{"formula": "BaRuNiGe2", "sg": "I-4m2", "xc": "SevenNet-0 (machine-learned potential)", "remark": "doubtful: it relaxed to a cell whose proportions differ from the given one's by over 8%", "B0 [GPa]": 58}
{"formula": "GaMg₂Zr₂", "sg": "I4/mmm, no. 139", "xc": "MACE-MPA-0 (machine-learned potential)", "B0 [GPa]": 66}
{"formula": "HfV₄W", "sg": "F4̄3m, no. 216", "xc": "DFT-PBEsol", "B0 [GPa]": 203}
{"formula": "Al₅As₃GaP₃", "sg": "P3m1, no. 156", "xc": "DFT-PBEsol", "B0 [GPa]": 79}